{"formula": "Cu₃TaS₃Te", "sg": "R3m", "case": "+1% axial strain in the [11̄00] direction", "xc": "B3LYP", "computed electronic band gap [eV]": 2.91}
{"formula": "Cu₂SO₃", "sg": "P2₁/c", "case": "-1.6% (010) biaxial strain", "xc": "hybrid DFT (HSE06)", "computed electronic band gap [eV]": 3.29}
{"formula": "Cs6TeSO8F2", "sg": "F-43m", "case": "-1.5% biaxial strain in the (111) plane", "xc": "hybrid DFT (HSE06)", "computed electronic band gap [eV]": 4.19}
{"formula": "MgZnSSe", "sg": "Pm", "xc": "evGW0@r2SCAN", "computed electronic band gap [eV]": 3.79}
{"formula": "Zr3Bi2Sn", "sg": "Cmcm", "xc": "hybrid DFT (HSE06)", "computed electronic band gap [eV]": 0.00}
{"formula": "Sr4BiSbBr2", "sg": "P21/m", "xc": "LAK", "computed electronic band gap [eV]": 1.08}
{"formula": "W₃MoCu₂Al₁₀", "sg": "P4/mmm", "xc": "PBEsol+DMFT", "computed electronic band gap [eV]": 0.00}
{"formula": "U₂RhCd₈", "sg": "P4/mmm", "xc": "HISS", "computed electronic band gap [eV]": 0.00}